{"compound": "Cr2Pd9Sb", "space_group": "P4/mmm", "system": "121Sb Mössbauer spectrum", "method": "r2SCAN", "δ(Sb) relative to InSb [mm/s]": 0.68, "quadrupole coupling eQV_zz at the Sb site [mm/s]": 0.04}
{"compound": "Zr5Sb3P", "space_group": "P63/mcm", "system": "121Sb Mössbauer spectrum", "method": "r2SCAN", "δ(Sb) relative to InSb [mm/s]": 1.77, "quadrupole coupling eQV_zz at the Sb site [mm/s]": -5.90, "main component Vzz of the EFG tensor at Sb [×10²¹ V/m²]": 13.5, "EFG asymmetry parameter η at the Sb site": 0.43}
{"compound": "Au2SbP2", "space_group": "C2/m", "system": "121Sb Mössbauer spectrum", "method": "r2SCAN", "δ(Sb) relative to InSb [mm/s]": -2.85, "quadrupole coupling eQV_zz at the Sb site [mm/s]": 5.71, "main component Vzz of the EFG tensor at Sb [×10²¹ V/m²]": 13.0, "EFG asymmetry parameter η at the Sb site": 0.99}
{"compound": "CaAu3Sb", "space_group": "P21/c", "system": "121Sb Mössbauer spectrum", "method": "r2SCAN", "δ(Sb) relative to InSb [mm/s]": -0.70, "quadrupole coupling eQV_zz at the Sb site [mm/s]": 4.56, "main component Vzz of the EFG tensor at Sb [×10²¹ V/m²]": -10.4, "EFG asymmetry parameter η at the Sb site": 0.96}
{"compound": "SrSbS3", "space_group": "C2/m", "system": "121Sb Mössbauer spectrum", "method": "r2SCAN+rVV10", "δ(Sb) relative to InSb [mm/s]": -6.62, "quadrupole coupling eQV_zz at the Sb site [mm/s]": 8.36, "main component Vzz of the EFG tensor at Sb [×10²¹ V/m²]": -19.1, "EFG asymmetry parameter η at the Sb site": 0.43}
{"compound": "Sc5SbTe5", "space_group": "C2/m", "system": "121Sb Mössbauer spectrum", "method": "r2SCAN+rVV10", "δ(Sb) relative to InSb [mm/s]": 1.57, "quadrupole coupling eQV_zz at the Sb site [mm/s]": -1.34, "main component Vzz of the EFG tensor at Sb [×10²¹ V/m²]": 3.05, "EFG asymmetry parameter η at the Sb site": 0.10}
{"compound": "Cu2ScSb2O4Se2", "space_group": "I4/mmm", "system": "121Sb Mössbauer spectrum", "method": "r2SCAN+rVV10", "δ(Sb) relative to InSb [mm/s]": -5.48, "quadrupole coupling eQV_zz at the Sb site [mm/s]": 8.36, "main component Vzz of the EFG tensor at Sb [×10²¹ V/m²]": -19.1, "EFG asymmetry parameter η at the Sb site": 0.00}
{"compound": "IrSbSe", "space_group": "P21/c", "system": "121Sb Mössbauer spectrum", "method": "r2SCAN", "δ(Sb) relative to InSb [mm/s]": 0.59, "quadrupole coupling eQV_zz at the Sb site [mm/s]": -16.52, "main component Vzz of the EFG tensor at Sb [×10²¹ V/m²]": 37.7, "EFG asymmetry parameter η at the Sb site": 0.10}